Compound  Space group  Case  Theory  Remark  Work function Φ [eV]  expt.
MgPd₂As  -  (001) thin film, ~8 Å thick, indexed on the ordered crystal's axes  DFT-PBEsol  -  4.53  -
ZrPtSi  P-62m  (10-10) surface, 15.1 Å film  DFT-PBEsol  -  4.57  -
rock-salt GaP  -  (001) face, t_film = 12.7 Å  rSCAN  -  4.95  GaP (F-43m): work function = 4.8 eV
AgF₂  I4/mcm, no. 140  (101) face, t_film = 6.1 Å  MS0  -  6.79  -
U₂O₂Te  I4/mmm, no. 139  (101) face, t_film = 7.4 Å  PBEsol+SOC  doubtful  2.45  -
Cu₄Al  P-3m1, no. 164  (10-11) face, t_film = 9.0 Å  DFT-HSE06  -  4.31  -
ordered HfAs₀.₅P₀.₅  R3m, no. 160  (11-20) face, t_film = 9.1 Å  r2SCAN+SOC  -  4.06  -
Zr₃CoBi  P2₁/m, no. 11  (001) face, t_film = 13.9 Å  DFT-HSE06  -  3.29  -